First-principles data

Cr2Ga [I4/mmm]; PBEsol+DMFT; largest paramagnetic-state d-shell local moment at long times: 0.270 Bohr magnetons; largest instantaneous d-shell magnetic moment: 1.969 Bohr magnetons; effective mass enhancement: 1.346
InZrTe [P4/nmm]; MACE-MPA-0 (machine-learned potential) (remark: doubtful: it relaxed to a cell whose proportions differ from the given one's by over 8%); formation energy from the elements: -0.32 eV/atom
RbNa2TeH [P4/mmm]; WC; computed energy gap: 1.63 eV
InAl3P2Sb2 [Cm], +1.5% shear strain between [010] and [001]; r2SCAN meta-GGA; E_strain: 0.641 meV per atom; shear stress: 0.527 GPa
Ba2Sr2Ti2Te7Se [P1], pressure: 6 GPa; GGA-PBEsol; maximum first-shell Te–neighbour separation r_max: 2.557 angstrom; dilatation ΔV/V: -16.02 %
BeHgGeS4 [I-4]; HSE06 hybrid DFT; computed energy gap: 2.64 eV
Cs2BaSn2Te4 [C2/m]; r2SCAN meta-GGA; V/N: 43.1 Å3/atom
SrPbP [P4/nmm]; DFT-LDA; computed energy gap: 0.00 eV
SrNiSi2 [R3m]; HSE06 hybrid DFT; computed energy gap: 0.00 eV
HfV2N [P4/nmm]; DFT-LDA (remark: doubtful: it includes the strain energy of another functional's geometry); formation energy from the elements: -1.06 eV/atom
Ba2FeAuN [P4/mmm]; HSE06 hybrid DFT; c13: 20.25 GPa; c33: 165.9 GPa; c44: 22.47 GPa; largest atomic spin magnetic moment: 2.847 Bohr magnetons; Poisson's ratio from the Hill-averaged bulk and shear moduli: 0.276; longitudinal sound velocity vl (polycrystalline): 3.503 km s⁻¹
MgBeZn2S4 [P3m1]; GGA-PBEsol; B0: 75 GPa